Calculated properties

Q: What does ωB97M-V without VV10//ωB97X-D3(BJ) give for gaseous SiMe2(NEtMe) (name: (ethylmethylamido)dimethylsilicon) (remark: not checked against measurements)?
A: The mean static electronic polarisability is 16.3 Å3.

Q: What does r2SCAN-D4//ωB97X-D3(BJ) give for the gas-phase dissociation As(OEt)3 → As(OEt)2 + OEt (remark: not checked against measurements; a structure keeps a stray imaginary mode)?
A: The bond dissociation energy at 0 K is 3.08 eV.

Task: estimate the r2SCAN result for F on O's site next to F on O's site in monoclinic HfO2 [P21/c] (charge 0, on the O site with 3 Hf at 2.04 to 2.14 Å).
Answer: QTAIM charge of a single Hf atom 1.7 Å away from the defect centre 2.35 e, average Bader charge of 2 O atoms 2.4 Å from the defect center -1.33 e, QTAIM charge of a single Hf atom 2.4 Å away from the defect centre 2.69 e, QTAIM charge of a single Hf atom 2.6 Å away from the defect centre 2.34 e, QTAIM charge of a single O atom 2.7 Å away from the defect centre -1.36 e and QTAIM charge of a single Hf atom 2.7 Å away from the defect centre 2.66 e

Task: estimate the rev-vdW-DF2 result for the band of the skeletal bend at N bonded to two C and Hf (mixed with the skeletal bend at Hf bonded to two N and two O; 2 modes per cell) at the reacting site after the step O-H* + O-Hf(NEtMe)3* → (O)2Hf(NEtMe)2* + HNEtMe (earlier: Hf(NEtMe)4 binds at O-H and loses NEtMe as HNEtMe) on SiO2 (amorphous, surface OH: 4.1 nm⁻²) (1.5 nm² cell) (remark: not checked against measurements; one small patch, and a learned potential made the glass; the product may have lower forms).
Answer: infrared intensity per cell for polarization perpendicular to the surface 7.5 km/mol

Task: estimate the HSE06 on r2SCAN geometries result for an In atom (bonded to 6 O; 3.90 Å from the defect) at interstitial H (charge -1; as a hydroxyl; nearest metals Ga at 2.4 Å, In at 2.4 Å, Ga at 2.4 Å, In at 2.7 Å and Ga at 2.7 Å) in amorphous In-Ga-O with In:Ga = 2:1 (remark: such values missed their lab check, which had only other elements; a learned potential made the glass; the structure isn't a minimum in HSE06; metals trap two of the electrons, and in HSE06 such forms are almost never as stable as charge +1).
Answer: QCC C_Q for In-115 -307 MHz

Task: estimate the PBEsol at r2SCAN's lattice result for the C-H pair (C_O–H_i) in alpha-Al2O3 (charge +3, C1 symmetry, local vibrational mode: the 3rd highest of 4, a bend or wag of H across its bond to C).
Answer: mode frequency (harmonic) 1223 cm-1

Task: estimate the RPBE on rescaled r2SCAN geometries result for an excess oxygen atom in a-TiSi (in one cell, at the highest saddle of the easiest endless path, with nearby atoms Si 1.69, Ti 2.00, Ti 2.06 Å away, without zero-point energy) (remark: not checked against measurements; a site's energy may be too low, if the glass itself settled; for H in metallic glasses such barriers are mostly above the measured ones; a learned potential made the glass).
Answer: diffusion activation energy E_D 1.64 eV

Task: estimate the r2SCAN result for a Zn atom (bonded to 4 O; 1.97 Å from the defect) at an O vacancy (charge 0; the missing O was bonded to 1 In, 1 Ga and 1 Zn; nearest metals In at 1.9 Å, Zn at 2.0 Å, Ga at 2.0 Å, Zn at 3.2 Å and Zn at 3.3 Å) in amorphous mixed oxide of indium, gallium and zinc in the atomic proportions 1:1:4 (remark: such values missed their lab check; a learned potential made the glass; it may ionize in a larger cell).
Answer: ⁶⁷Zn NQCC (C_Q) 17.2 MHz and EFG asymmetry parameter η 0.64

Q: What does PBE0-D3(BJ) give for gaseous CuBr2?
A: The dipole moment μ is 0.00 D, the HOMO level is -8.28 eV, the calculated E_gap (HOMO-LUMO) is 2.41 eV, the zero-point correction is 4.5 kJ/mol, the standard molar entropy S°_m(298 K) is 302 J/(mol K) and the strongest IR band position (harmonic) is 400 cm-1.

Q: What does transition-state theory on ωB97M-V//r2SCAN+rVV10 give for (dimethylamino)trimethylsilane adsorbed on a-Si3N4 (F: 4.3 nm⁻², NH: 4.3 nm⁻²) (1.16 nm² cell, gas at 10 Pa) (remark: not checked against measurements; one patch of a glass that a learned potential made; the slab has a lower form)?
A: The log₁₀ of the equilibrium fractional surface coverage of the undissociated molecule at 250 °C, reactions excluded is -6.9.

Task: estimate the TASK on r2SCAN geometries result for Ia-3 In2O3 with 9.5×10²⁰ Ge atoms/cm³ occupying 3.12% of the In positions (periodic array of neutral dopants, site beside 6 O, at the undoped r2SCAN lattice, site symmetry -3, no spin-orbit coupling) (remark: not checked against measurements; another form is close in energy, and other methods may prefer it).
Answer: VBM energy of the doped crystal relative to the pristine VBM, after alignment at the host cores -0.015 eV, unfolded spectral weight of the valence band maximum 93 %, projection of the VBM state onto Ge 0.0 %, E_C(doped) − E_C(undoped) with the host cores aligned -0.156 eV, spectral weight P_Km(k) of the conduction band edge state 97 % and atom-projected weight of Ge at the conduction band edge E_C 2.7 %

Q: What does r2SCAN give for hydrogen interstitial (H_i) in a-In-Sn-Zn-O with In:Sn:Zn = 3:1:2 (charge -1, with H bonded to In at 1.97 Å, In at 1.97 Å, In at 2.22 Å, and 2.34 Å from the nearest O) (remark: a learned potential made the glass; this method's wavenumbers just missed their lab check)?
A: The highest harmonic wavenumber of H is 1418 cm-1 and the net Bader charge of H is -0.48 e.

Task: estimate the transition-state theory on ωB97M-V//r2SCAN+rVV10 result for the ligand transfer F* + TiCl4 → Cl* + TiFCl3, which hands Cl to a top Zr atom (originally bonded to 6 F) on β-ZrF4(100) (1.54 nm² cell) (remark: r2SCAN+rVV10 missed its lab check on barriers; a higher saddle may lie on the way; a lower path may exist; the products lie above the transition state; the saddle may be that of another motion).
Answer: log10 of the reaction rate per free site (s⁻¹) from the gas at 1 Torr and 250 °C 4.2, log10 of the reaction rate per free site (s⁻¹) from the gas at 1 Torr and 350 °C 3.6, log10 k (k in s⁻¹) at 150 °C, starting from the adsorbed state 7.9, log10 k (k in s⁻¹) at 250 °C, starting from the adsorbed state 8.9 and log10 k (k in s⁻¹) at 350 °C, starting from the adsorbed state 9.6

Q: What does scalar-relativistic ωB97M-V give for an isolated pair of neutral Sr and La atoms (lowest electronic state found, relative to the separate atoms) (remark: not checked against measurements)?
A: The pair interaction energy at an interatomic distance of 1.4 Å is 62.50 eV, the pair interaction energy at an interatomic distance of 1.5 Å is 43.93 eV, the pair interaction energy at an interatomic distance of 1.6 Å is 31.05 eV, the pair interaction energy at an interatomic distance of 1.8 Å is 15.41 eV, the pair interaction energy at an interatomic distance of 2 Å is 7.567 eV and the pair interaction energy at an interatomic distance of 2.2 Å is 3.628 eV.

Task: estimate the LC-ωPBE-D3(BJ)/SMD//B3LYP-D4 with no outer waters and a literature proton hydration energy result for the aqueous half-reaction [Cu(C3H2O4)2(H2O)]²⁻ + e⁻ ⇌ [Cu(C3H2O4)2(H2O)]³⁻ (ligand, in any protonation state: malonate) (remark: the same calculation in ωB97M-V/SMD missed its lab check; the method's mean absolute error on like measurements is 0.44 V).
Answer: standard electrode potential vs SHE -0.50 V

Q: What does ωB97M-V without VV10//ωB97X-D3(BJ) give for gaseous GeHCl2 (name: dichlorogermyl radical)?
A: The permanent dipole moment is 1.86 D.

Q: What does r2SCAN give for shear displacement of 1/2[1-10] across the (111) slip plane in Si [Fd-3m] (in the shuffle set) (remark: not checked against measurements)?
A: The unstable stacking-fault energy, also relaxed sideways is 1771 mJ/m² and the u_max/u_slip on the γ-line, relaxed both normal to the plane and sideways is 0.5.

Q: What does HSE06 on r2SCAN geometries give for an O atom (bonded to 1 Ga and 3 Zn at 1.86 to 2.07 Å) in low-density amorphous InGaZnO4 (4.75 g/cm³) (defect-free, quenched sample 4) (remark: such values missed their lab check; a learned potential made the glass)?
A: The ¹⁷O quadrupolar coupling constant C_Q is -1.63 MHz.

Task: estimate the r2SCAN result for an O atom (bonded to 2 In and 1 Zn; 3.37 Å from the defect) at interstitial H (charge -1; as a hydroxyl; nearest metals Zn at 2.3 Å, In at 2.5 Å, Zn at 2.5 Å, In at 2.6 Å and Ga at 2.7 Å) in amorphous In-Ga-Zn oxide (In:Ga:Zn = 2:1:2) (remark: such values missed their lab check; a learned potential made the glass; it may ionize in a larger cell; metals trap two of the electrons, and in HSE06 such forms are almost never as stable as charge +1; includes a lasting rearrangement of the glass).
Answer: ¹⁷O quadrupolar coupling constant C_Q -2.04 MHz and EFG asymmetry parameter η 0.88

Q: What does r2SCAN give for an excess oxygen atom in a-TaC (in one cell, at the most stable site, with nearby atoms Ta 2.02, Ta 2.09, Ta 2.10, Ta 2.10 Å away, without zero-point energy) (remark: not checked against measurements; the glass itself settled at a site, which makes this unsure; a most stable site has a host atom moved to another place, and a lower one may have been missed; a learned potential made the glass)?
A: The energy of solution per solute atom at the most favorable site with respect to gas-phase triplet O2 is -3.63 eV.

Q: What does PBE0-D3(BJ)//ωB97X-D3(BJ) give for the gas-phase ion-pair formation e⁻ + WO(OMe)2 → W(OMe)2⁺ + O⁻ + e⁻ (remark: not checked against measurements)?
A: The thermochemical reaction threshold ΔE(0 K) is 12.31 eV.

Task: estimate the CCSD(T)//ωB97X-D3(BJ) result for Br⁺ fragment ion production via e⁻ + PO2Br → PO2 + Br⁺ + 2e⁻ in the gas phase (remark: not checked against measurements).
Answer: thermochemical reaction threshold ΔE(0 K) 14.45 eV

Q: What does PBE0-D3(BJ)//ωB97X-D3(BJ) give for the gas-phase dissociative electron attachment e⁻ + IrOF2 → IrF2 + O⁻ (remark: not checked against measurements; includes a large, rough spin-orbit shift)?
A: The thermochemical reaction threshold ΔE(0 K) is 2.74 eV.

Q: What does a mean-field microkinetic model on optB88-vdW//rev-vdW-DF2 (worse than guessing on published processes) give for thermal ALD of CuAl2 on Al-terminated θ-CuAl2(001) from Cu(hfac)(vtms), then AlCl3, then H2 (doses: 10 Pa for 2 s then 100 Pa for 10 s then 100 Pa for 10 s, with 5 s purges, hfac: hexafluoroacetylacetonate, vtms: vinyltrimethylsilane, SiC5H12) (remark: this model missed its lab check; the model has no sink for the precursor's carbon, so any that stays limits growth; saturation is unsure, as dense layers rebuild the surface; no growth of CuAl2, with solid Al2O3 favoured; that may be false, as this functional puts deposition too far uphill)?
A: The net growth per cycle (GPC) of Al at 100 °C is 0.00 atoms/nm² and the net growth per cycle (GPC) of Cu at 100 °C is 0.00 atoms/nm².